DFT results

DFT-r2SCAN gives an In atom (bonded to 6 O; 3.22 Å from the defect) at interstitial H (charge -1; as a hydroxyl; nearest metals Ga at 2.4 Å, Ga at 2.4 Å, Zn at 2.6 Å, Zn at 3.1 Å and Zn at 3.1 Å) in InGaZnO4 in the amorphous state (remark: not checked against measurements; a learned potential made the glass; metals trap two of the electrons, and in HSE06 such forms are almost never as stable as charge +1; includes a lasting rearrangement of the glass; without the cell's charged background, about 0.2 eV higher per unit of positive charge; with the core hole its sign may differ) an initial-state In 1s binding-energy shift (relative to its element's mean in the defect-free film) of 0.07 eV and an initial-state In 1s binding-energy shift (relative to the same atom without the defect) of 0.03 eV.